- Cd2BaP2 [I4/mmm]: PET-OMAD-S (machine-learned potential) formation energy per atom -0.54 eV per atom
- AlInSi2O7 [C2]: r2SCAN+D4 formation energy per atom -2.89 eV per atom
- Li4CuNI2 [Immm]: rev-vdW-DF2 formation energy per atom -0.91 eV per atom
- CdSnPAs [R3m]: GGA-PBEsol formation energy per atom -0.05 eV per atom
- Nb3Rh [P4/mmm]: HSE (remark: doubtful: it includes the strain energy of another functional's geometry) formation energy per atom -0.31 eV per atom
- Sn2CSi [C2]: MS0 formation energy per atom 0.55 eV per atom
- Nb3Au [Pm-3n]: r²SCAN formation energy per atom -0.13 eV per atom
- Ti3Ru2Au [P4/mmm]: r²SCAN formation energy per atom -0.65 eV per atom
- TaNbCu3Ag3 [P4mm]: r²SCAN formation energy per atom 0.29 eV per atom
- PdAl4Si [R-3m]: SCAN (remark: doubtful: it includes the strain energy of another functional's geometry) formation energy per atom -0.37 eV per atom
- inverse perovskite Ba3PbO [Pm-3m]: revTPSS formation energy per atom -1.43 eV per atom
- Cs3NaAu2AsP [Pm]: r²SCAN formation energy per atom -0.55 eV per atom
- Ti4AlGe [I422]: PET-OMAD-S (machine-learned potential) formation energy per atom -0.41 eV per atom
- CsSeO4 [P-1]: OFR2 (remark: doubtful: it relaxed to a cell whose proportions differ from the given one's by over 8%) formation energy per atom -0.97 eV per atom
- ThSe2Cl2 [C2/m]: N12 (remark: doubtful: it includes the strain energy of another functional's geometry) formation energy per atom -1.60 eV per atom
- BeAg2PbTe4 [I-42m]: HSE formation energy per atom -0.20 eV per atom
- VTaNbC3 [Imm2]: HSE (remark: doubtful: it includes the strain energy of another functional's geometry) formation energy per atom -0.61 eV per atom
- WZnAl2 [I-4m2]: LDA+SOC formation energy per atom -0.10 eV per atom
- W4C2SiGe [P-6m2]: rSCAN formation energy per atom 0.12 eV per atom
- Sn2ZnO2Cl2 [C2/m]: DFT-LDA (remark: doubtful: it includes the strain energy of another functional's geometry) formation energy per atom -1.49 eV per atom
- LiLuSi2O6 [R-3]: r²SCAN formation energy per atom -2.98 eV per atom
- LaRh2Si2N [I4/mmm]: SevenNet-l3i5 (machine-learned potential) formation energy per atom -1.09 eV per atom
- Sc4InAl [P-6m2]: GGA-PBEsol formation energy per atom -0.39 eV per atom
- GaBNAs [Pmc2_1]: DFT-LDA formation energy per atom -0.33 eV per atom